Calculated properties

H_i in a-In-Ga-O (In:Ga = 2:1), 180-atom cell, configuration 1, Fermi energy at the conduction band edge, ½H₂ reference | r²SCAN (remark: a learned potential made the glass; not checked against measurements) | defect formation energy at the lowest-energy site, q = +1: -1.53 eV | most-stable-site formation energy (charge -1, only hydridic H counted at -1): 1.24 eV | lowest formation energy over all sites for a hydroxyl next to two trapped electrons at charge -1: 0.40 eV
H interstitial in amorphous In-Ga-Zn-O (In:Ga:Zn = 2:2:1), 168-atom cell, configuration 4, Fermi energy at the conduction band edge, ½H₂ reference | HSE06 (relaxed in HSE06) (remark: a learned potential made the glass; not checked against measurements; includes a lasting rearrangement of the glass) | lowest formation energy over all sites for a hydroxyl next to two trapped electrons at charge -1: -0.77 eV
an O vacancy in amorphous In-Ga-Zn oxide (In:Ga:Zn = 1:1:2), 162-atom sample no. 1, Fermi level at the conduction band minimum, against ½O2 | HISS (remark: a learned potential made the glass; not checked against measurements) | defect formation energy at the lowest-energy site, q = 0: 2.64 eV
O-site vacancy in an amorphous InGaZnO₄ model cooled at 270 K/ps, 168-atom cell, configuration 5, Fermi energy at the conduction band edge, ½O₂ reference | HSE06 (remark: a learned potential made the glass; not checked against measurements; corrected for the glass's own relaxation) | defect formation energy at the lowest-energy site, q = +2: 2.48 eV
O-site vacancy in amorphous quaternary In–Ga–Zn–O, In:Ga:Zn = 1:1:4, 156-atom cell, configuration 5, Fermi energy at the conduction band edge, ½O₂ reference | DD-PBE0 (remark: a learned potential made the glass; not checked against measurements; corrected for the glass's own relaxation) | defect formation energy at the lowest-energy site, q = +2: 3.08 eV
an O vacancy in amorphous Ga-Zn oxide (Ga:Zn = 5:1), 174-atom sample no. 3, Fermi level at the conduction band minimum, against ½O2 | DD-PBE0 (remark: a learned potential made the glass; not checked against measurements) | defect formation energy at the lowest-energy site, q = 0: 2.68 eV
H interstitial in amorphous In-Ga-Zn-O (In:Ga:Zn = 3:2:1), 174-atom cell, configuration 4, Fermi energy at the conduction band edge, ½H₂ reference | r²SCAN (remark: a learned potential made the glass; not checked against measurements; the trap may ionise in a larger cell) | lowest formation energy over all sites for a hydroxyl next to two trapped electrons at charge -1: 0.38 eV
H_i in a-In-Ga-O (In:Ga = 3:1), 180-atom cell, configuration 2, Fermi energy at the conduction band edge, ½H₂ reference | HSE06 (relaxed in HSE06) (remark: a learned potential made the glass; not checked against measurements) | defect formation energy at the lowest-energy site, q = +1: -1.33 eV | most-stable-site formation energy (charge -1, only hydridic H counted at -1): 0.86 eV | lowest formation energy over all sites for a hydroxyl next to two trapped electrons at charge -1: 0.26 eV
H_i in a-In-Zn-O (In:Zn = 1:2), 156-atom cell, configuration 5, Fermi energy at the conduction band edge, ½H₂ reference | DD-PBE0 (remark: a learned potential made the glass; not checked against measurements) | defect formation energy at the lowest-energy site, q = +1: -1.00 eV | most-stable-site formation energy (charge -1, only hydridic H counted at -1): 0.74 eV
O-site vacancy in amorphous quaternary In–Ga–Zn–O, In:Ga:Zn = 2:1:1, 171-atom cell, configuration 7, Fermi energy at the conduction band edge, ½O₂ reference | HISS (remark: a learned potential made the glass; not checked against measurements) | defect formation energy at the lowest-energy site, q = +2: 2.47 eV | defect formation energy at the lowest-energy site, q = 0: 2.65 eV
oxygen vacancy in amorphous indium–zinc oxide (In:Zn atomic ratio 1:5), 150-atom cell, configuration 3, Fermi energy at the conduction band edge, ½O₂ reference | r²SCAN (remark: a learned potential made the glass; not checked against measurements; corrected for the glass's own relaxation) | defect formation energy at the lowest-energy site, q = +2: 1.70 eV
oxygen vacancy in amorphous indium–gallium oxide (In:Ga atomic ratio 1:1), 180-atom cell, configuration 3, Fermi energy at the conduction band edge, ½O₂ reference | HSE06 (relaxed in HSE06) (remark: a learned potential made the glass; not checked against measurements; corrected for the glass's own relaxation) | defect formation energy at the lowest-energy site, q = +2: 1.84 eV
H interstitial in amorphous In-Ga-Zn-O (In:Ga:Zn = 3:1:1), 168-atom cell, configuration 4, Fermi energy at the conduction band edge, ½H₂ reference | r²SCAN (remark: a learned potential made the glass; not checked against measurements; the trap may ionise in a larger cell; includes a lasting rearrangement of the glass) | lowest formation energy over all sites for a hydroxyl next to two trapped electrons at charge -1: 0.74 eV
H interstitial defect in amorphous Ga₂O₃, 180-atom cell, configuration 2, Fermi energy at the conduction band edge, ½H₂ reference | HSE06 (remark: a learned potential made the glass; not checked against measurements) | defect formation energy at the lowest-energy site, q = +1: -0.04 eV | most-stable-site formation energy (charge -1, only hydridic H counted at -1): -0.25 eV
H_i in a-Ga-Zn-O (Ga:Zn = 1:1), 162-atom cell, configuration 2, Fermi energy at the conduction band edge, ½H₂ reference | HSE06 (relaxed in HSE06) (remark: a learned potential made the glass; not checked against measurements; includes a lasting rearrangement of the glass) | lowest formation energy over all sites for a hydroxyl next to two trapped electrons at charge -1: -0.32 eV
H interstitial in amorphous In-Ga-Zn-O (In:Ga:Zn = 4:1:1), 174-atom cell, configuration 1, Fermi energy at the conduction band edge, ½H₂ reference | HSE06 (remark: a learned potential made the glass; not checked against measurements) | defect formation energy at the lowest-energy site, q = +1: -1.66 eV | most-stable-site formation energy (charge -1, only hydridic H counted at -1): 1.09 eV
an O vacancy in amorphous In-Ga-Zn oxide (In:Ga:Zn = 1:4:1), 174-atom sample no. 6, Fermi level at the conduction band minimum, against ½O2 | r²SCAN (remark: a learned potential made the glass; not checked against measurements) | defect formation energy at the lowest-energy site, q = +2: 2.87 eV | defect formation energy at the lowest-energy site, q = 0: 2.91 eV
H_i in a-In-Zn-O (In:Zn = 1:3), 153-atom cell, configuration 6, Fermi energy at the conduction band edge, ½H₂ reference | r²SCAN (remark: a learned potential made the glass; not checked against measurements) | defect formation energy at the lowest-energy site, q = +1: -1.74 eV | most-stable-site formation energy (charge -1, only hydridic H counted at -1): 1.12 eV
H_i in a-In-Ga-O (In:Ga = 1:5), 180-atom cell, configuration 5, Fermi energy at the conduction band edge, ½H₂ reference | HISS (remark: a learned potential made the glass; not checked against measurements) | defect formation energy at the lowest-energy site, q = +1: -0.26 eV | most-stable-site formation energy (charge -1, only hydridic H counted at -1): -0.09 eV
H interstitial in amorphous In-Ga-Zn-O (In:Ga:Zn = 5:1:6), 162-atom cell, configuration 7, Fermi energy at the conduction band edge, ½H₂ reference | DD-PBE0 (remark: a learned potential made the glass; not checked against measurements) | defect formation energy at the lowest-energy site, q = +1: -0.95 eV | most-stable-site formation energy (charge -1, only hydridic H counted at -1): 0.45 eV
O-site vacancy in amorphous quaternary In–Ga–Zn–O, In:Ga:Zn = 1:3:2, 168-atom cell, configuration 1, Fermi energy at the conduction band edge, ½O₂ reference | HSE06 (remark: a learned potential made the glass; not checked against measurements) | defect formation energy at the lowest-energy site, q = 0: 2.85 eV
oxygen vacancy in amorphous indium–zinc oxide (In:Zn atomic ratio 1:1), 162-atom cell, configuration 4, Fermi energy at the conduction band edge, ½O₂ reference | r²SCAN (remark: a learned potential made the glass; not checked against measurements) | defect formation energy at the lowest-energy site, q = +2: 1.30 eV | defect formation energy at the lowest-energy site, q = 0: 2.30 eV
H interstitial in amorphous In-Ga-Zn-O (In:Ga:Zn = 4:2:3), 168-atom cell, configuration 2, Fermi energy at the conduction band edge, ½H₂ reference | HISS (remark: a learned potential made the glass; not checked against measurements) | defect formation energy at the lowest-energy site, q = +1: -1.12 eV | most-stable-site formation energy (charge -1, only hydridic H counted at -1): 0.04 eV | lowest formation energy over all sites for a hydroxyl next to two trapped electrons at charge -1: 0.04 eV
H interstitial in amorphous In-Ga-Zn-O (In:Ga:Zn = 5:1:3), 168-atom cell, configuration 4, Fermi energy at the conduction band edge, ½H₂ reference | HSE06 (remark: a learned potential made the glass; not checked against measurements) | defect formation energy at the lowest-energy site, q = +1: -1.33 eV | most-stable-site formation energy (charge -1, only hydridic H counted at -1): 0.99 eV
H_i in a-Ga-Zn-O (Ga:Zn = 1:5), 150-atom cell, configuration 4, Fermi energy at the conduction band edge, ½H₂ reference | DD-PBE0 (remark: a learned potential made the glass; not checked against measurements) | defect formation energy at the lowest-energy site, q = +1: -0.28 eV | most-stable-site formation energy (charge -1, only hydridic H counted at -1): -0.34 eV
an O vacancy in amorphous Ga-Zn oxide (Ga:Zn = 2:1), 168-atom sample no. 6, Fermi level at the conduction band minimum, against ½O2 | DD-PBE0 (remark: a learned potential made the glass; not checked against measurements) | defect formation energy at the lowest-energy site, q = +2: 5.06 eV
O-site vacancy in amorphous quaternary In–Ga–Zn–O, In:Ga:Zn = 2:1:2, 161-atom cell, configuration 7, Fermi energy at the conduction band edge, ½O₂ reference | HISS (remark: a learned potential made the glass; not checked against measurements) | defect formation energy at the lowest-energy site, q = 0: 2.42 eV
oxygen vacancy in amorphous indium–gallium oxide (In:Ga atomic ratio 1:2), 180-atom cell, configuration 5, Fermi energy at the conduction band edge, ½O₂ reference | HISS (remark: a learned potential made the glass; not checked against measurements) | defect formation energy at the lowest-energy site, q = +2: 3.44 eV | defect formation energy at the lowest-energy site, q = 0: 3.14 eV
H interstitial in amorphous In-Ga-Zn-O (In:Ga:Zn = 3:1:2), 168-atom cell, configuration 7, Fermi energy at the conduction band edge, ½H₂ reference | r²SCAN (remark: a learned potential made the glass; not checked against measurements) | defect formation energy at the lowest-energy site, q = +1: -1.40 eV | most-stable-site formation energy (charge -1, only hydridic H counted at -1): 0.58 eV
O-site vacancy in amorphous quaternary In–Ga–Zn–O, In:Ga:Zn = 2:3:1, sample mean, EF at the conduction-band edge, referenced to ½O₂ | r²SCAN (remark: a learned potential made the glass; not checked against measurements) | defect formation energy at the lowest-energy site, q = +2: 1.90 eV | defect formation energy at the lowest-energy site, q = 0: 2.74 eV
interstitial H in amorphous In-W oxide (In:W = 14:1), 156-atom sample no. 1, Fermi level at the conduction band minimum, against ½H2 | DD-PBE0 (remark: a learned potential made the glass; not checked against measurements) | defect formation energy at the lowest-energy site, q = +1: -1.27 eV | most-stable-site formation energy (charge -1, only hydridic H counted at -1): 0.87 eV
interstitial H in amorphous In-Ga-Zn oxide (In:Ga:Zn = 1:2:1), 171-atom sample no. 7, Fermi level at the conduction band minimum, against ½H2 | HSE06 (relaxed in HSE06) (remark: a learned potential made the glass; not checked against measurements; includes a lasting rearrangement of the glass) | lowest formation energy over all sites for a hydroxyl next to two trapped electrons at charge -1: 0.31 eV